Simulation summary

Q: What does r2SCAN meta-GGA give for CdBe4Te5 (cadmium beryllium telluride) (Pmn2_1, orthorhombic)?
A: The total magnetic moment per atom is 0.00 μB/atom.

Q: What does r2SCAN meta-GGA give for Ti47VGe47Si (Pm, monoclinic) (remark: the magnetic order is undecided)?
A: The maximum on-site magnetic moment is 1.03 Bohr magnetons, the magnetization is 0.00 T and the absolute value of the spin polarization at E_F is 8 %.

Q: What does r2SCAN meta-GGA give for a (100) slab of Mg2SeS (Pnma, orthorhombic)?
A: The γ_surf is 0.55 J/m².

Task: estimate the r2SCAN meta-GGA result for Ba2CaRuO6 (barium calcium ruthenium oxide) (Fm-3m, cubic).
Answer: maximum on-site magnetic moment 1.07 Bohr magnetons, magnetization 0.16 T, absolute value of the spin polarization at E_F 100 % and energy gain of the FM state over the most stable alternative spin configuration 9 meV per magnetic atom

Q: What does the study of doping limits (r²SCAN, against HSE06's band edges) give for 4H-aluminum nitride (P6_3mc, hexagonal)?
A: The E_C − E_F at the n-type doping limit is -0.65 eV and the p-type pinning energy relative to the VBM is 0.39 eV.

Q: What does r2SCAN meta-GGA give for BaPaTaO6 (P312)?
A: The static dielectric constant is 18.0.

Task: estimate the r2SCAN meta-GGA result for RbNaTa2O6 (rubidium sodium tantalum oxide) (P4/mmm, tetragonal).
Answer: shear modulus G 119 GPa and elastic modulus (E) 300 GPa

Task: estimate the HSE06+D3 result for ScAlTeS2 (P-3m1, trigonal).
Answer: cell volume per atom 24.0 Å3/atom

Q: What does r2SCAN meta-GGA give for Rb2SnO2 (P212121)?
A: The calculated density is 4.37 g/cm3, the signed distance to the hull of all other phases (positive above) is -14 meV/atom and the E_coh is 3.58 eV atom⁻¹.

Q: What does r2SCAN meta-GGA give for YZn2 (Imma)?
A: The total magnetic moment per atom is 0.00 μB/atom.

Q: What does r2SCAN meta-GGA give for the (100) surface of La2O3 (P42/nmc)?
A: The γ_surf is 0.81 J/m².

Q: What does r2SCAN meta-GGA give for MnU4N8 (manganese uranium nitride) (I4/mmm, tetragonal)?
A: The calculated density is 11.78 g/cm3, the signed distance to the hull of all other phases (positive above) is 27 meV/atom and the E_coh is 6.34 eV atom⁻¹.

Task: estimate the HSE06 hybrid DFT result for Al2GeO5 (Pnnm).
Answer: calculated E_gap 5.70 eV

Task: estimate the r2SCAN meta-GGA result for K2Ba2ZrTiTa2O12 (R-3m, rhombohedral).
Answer: bulk elastic modulus 182 GPa

Task: estimate the r²SCAN+rVV10 result for a (100) slab of silver bismuth sulfide (P4/mmm, tetragonal) (remark: perhaps lowered by a distortion).
Answer: γ_surf 0.42 J/m²

Task: estimate the r2SCAN meta-GGA result for the (0001) surface of MoIr3 (P63/mmc).
Answer: r2SCAN E_ad(CO) -2.03 eV

Q: What does r2SCAN meta-GGA give for a dilute O impurity in Lu3Hf2N4 (lutetium hafnium nitride) (P-3m1, trigonal)?
A: The heat of solution of oxygen on the nitrogen sublattice is -6.84 eV, the enthalpy of solution of O substituting for N at the solubility limit is -0.18 eV and the O_N defect relaxation volume ΔV_rel is -1.5 Å³.

Task: estimate the r²SCAN, against HSE06's band edges result for interstitial H in LiInO2 (R-3m).
Answer: formation energy of H_i⁺ at the VBM relative to H2 gas -2.20 eV

Q: What does r2SCAN meta-GGA give for a (010) slab of BaLa4NiS4 (barium lanthanum nickel sulfide) (Cmcm, orthorhombic) (no spin)?
A: The γ_surf is 0.32 J/m².

Q: What does HSE06 hybrid DFT give for PdTi7Ge16O48 (P2, monoclinic)?
A: The total magnetic moment per atom is 0.00 μB/atom.

Task: estimate the r²SCAN+U result for La7Ni8AuO16(O2)8 (P1, triclinic).
Answer: cell volume per atom 13.0 Å3/atom

Task: estimate the r2SCAN meta-GGA result for a (001) slab of Sr4In2N (strontium indium nitride) (I4_1/amd, tetragonal).
Answer: γ_surf 0.66 J/m²

Q: What does r2SCAN meta-GGA give for a (10-12) slab of K2F (potassium fluoride) (P6_3/mmc, hexagonal)?
A: The γ_surf is 0.09 J/m².

Task: estimate the r2SCAN meta-GGA result for MgP2 (magnesium phosphide) (Pna2_1, orthorhombic).
Answer: formation enthalpy -0.48 eV atom⁻¹